First-principles data

[r2SCAN meta-GGA] Mo2TiHf5N4 [No. 5]: average bond length from Ti to its 3 closest atoms = 2.116 Å, average bond length from Hf to its 3 closest atoms = 2.184 Å